First-principles data

amorphous Ga2O3, O atom (bonded to 3 Ga; 2.46 Å from the defect) at an O vacancy holding two H (charge 0; as two H on metals; the missing O was bonded to 3 Ga; nearest metals Ga at 1.6 Å, Ga at 2.0 Å, Ga at 2.1 Å, Ga at 3.0 Å and Ga at 3.6 Å) | r²SCAN (remark: such values missed their lab check; a learned potential made the glass) | quadrupole coupling C_Q of ¹⁷O 5.56 MHz | field-gradient asymmetry η 0.06
the gas-phase protolysis Pt(CH3O)(CH3)(CO)2 + CH3OH → Pt(CH3O)2(CO)2 + CH4 | transition-state theory with Eckart tunneling on PW6B95-D3(BJ)//ωB97X-D3(BJ) (remark: the same calculation in ωB97M-V missed its lab check on rates) | log10 of the rate constant in cm³ molecule⁻¹ s⁻¹ (100 °C, high-pressure limit) -41.0 | log10 of the rate constant in cm³ molecule⁻¹ s⁻¹ (200 °C, high-pressure limit) -35.6 | log10 of the rate constant in cm³ molecule⁻¹ s⁻¹ (300 °C, high-pressure limit) -31.9 | log10 of the rate constant in cm³ molecule⁻¹ s⁻¹ (400 °C, high-pressure limit) -29.3
a-SnO2, reaction Sn-O + NH3 → Sn-NH2 + H-O of one molecule with one Sn-O bond, for cleavage of one 2.05 Å bond selected for a low transition-state energy, where the attacked Sn has 5 O neighbors and the departing O has 3 Sn neighbors, with angles of 106° and 126° to the bond at that O | transition-state theory on r2SCAN+rVV10 (remark: not checked against measurements; a learned potential made the glass; other bonds change too; includes the molecule's move from another atom, where it may react more easily; the attacked bond doesn't fully break; no tunnelling or back reaction) | log10 of the prefactor in s⁻¹ (including the zero-point term, 25 °C) 15.1 | log10 of the prefactor in s⁻¹ (including the zero-point term, 400 °C) 14.0 | log10 of the prefactor in s⁻¹ (including the zero-point term, 900 °C) 13.8
ordered Hf0.5Zr0.5O2 (#7), Co_Hf, polar orthorhombic phase, Hf and Zr in alternate (001) planes, charge +1, spin 1, about C1 symmetry, nucleus: O with 1 Co at 1.85 Å and 2 Zr at 2.09 to 2.21 Å, 1.85 Å from the atom with the most spin | HSE06 (remark: a lower, rearranged state exists; the ground state is unsure) | isotropic ¹⁷O hyperfine coupling a -3.91 MHz | axial ¹⁷O hyperfine coupling b (A∥ = a + 2b) -6.68 MHz | quadrupole coupling eQVzz/h of ¹⁷O -7.00 MHz | field-gradient asymmetry η 0.42 | net spin on the atom (in its Voronoi cell) -0.004 electrons | net s spin on the atom (in its PAW sphere) 0.001 electrons
aqueous [Cr(C2H5O7P2)(H2O)4], octahedral, quartet, ligand bound by 2 phosphoryl O, protonated at alcohol O and phosphoryl O; ligand, in any protonation state: 1-hydroxyethane-1,1-diphosphonate | B3LYP-D4/C-PCM with 12 explicit outer waters | mean bond length from Cr to the ligand's phosphoryl O 1.944 Å | mean bond length from Cr to water 2.029 Å | number of hydrogen bonds donated to the outer waters 7 | number of hydrogen bonds accepted from the outer waters 8
CN4Si2 (#41), vanadium atom occupying a Si lattice site | HSE06 (remark: the carriers may be the host's own; a charge may not be stable; this method missed its lab check) | lowest stable charge -2 e
an O vacancy near the interface of amorphous ZrO2 on amorphous Al2O3, 0.6 Å into the amorphous ZrO2 from interface 1, total charge 0, reaction: the O vacancy + H2 → 2 H on its cations | HSE06 (remark: one path at one site in one model; the H2 is bound to the site; an end point may not be fully relaxed; the start is hardly a minimum; not checked against measurements) | energy of the initial state relative to the neutral site alone and H2 in the gas 0.56 eV
CTa2 (#164), N_i migration, top of the 3D migration barrier, 6-fold Ta-coordinated N, host C off-lattice | r²SCAN (remark: rough, from a coarse k-mesh) | relaxation volume 8.4 Å³
monoclinic O2Zr, Sc_Zr–Ge_Zr pair, charge 0, spin 1/2, about C1 symmetry, nucleus: Zr with 7 O at 2.04 to 2.32 Å, 3.68 Å from the atom with the most spin | HSE06 (remark: a lower, rearranged state exists; the isotropic part is numerically unsure by about 3 MHz; the isotropic part lacks core polarization) | isotropic ⁹¹Zr hyperfine coupling a 2.40 MHz
stibnite S3Sb2 (#62), Na_i | r2SCAN+rVV10 with HSE06 band edges (remark: the carriers may be the host's own; a lower state may be missing; a further charge may be stable) | only stable charge 1 e
gaseous AsS2, name: arsenic disulfide | binary-encounter-Bethe (BEB) theory on G0W0 levels//ωB97X-D3(BJ) (remark: not checked against measurements) | total electron-impact ionization cross section at 70 eV 11.7 Å² | total electron-impact ionization cross section at 100 eV 10.7 Å² | total electron-impact ionization cross section at 200 eV 7.85 Å² | total electron-impact ionization cross section at 500 eV 4.31 Å² | total electron-impact ionization cross section at 1000 eV 2.54 Å²
MFM capacitor at 0 V (ferroelectric: Pca21 Hf0.5Zr0.5O2 (001), both electrodes: Si-terminated CoSi2 (001)), 8 cation planes thick, ordered alloy, fluorite-type CoSi2 strained to fit the film, abrupt single-domain model, polarization counted from cubic fluorite, with 1/2 F added for each outermost cation at its top interface, polarized toward the top interface, at the interface that the polarization points toward | r2SCAN+rVV10 (remark: not checked against measurements; the electrode is strained by up to 5.1%) | areal density of contacts from the film's O to the electrode's Si 7.6 per nm² | shortest length of contacts from the film's O to the electrode's Si 1.68 Å | mean length of contacts from the film's O to the electrode's Si 1.72 Å | areal density of contacts from the film's Hf to the electrode's Si 11.4 per nm² | shortest length of contacts from the film's Hf to the electrode's Si 2.95 Å | mean length of contacts from the film's Hf to the electrode's Si 3.11 Å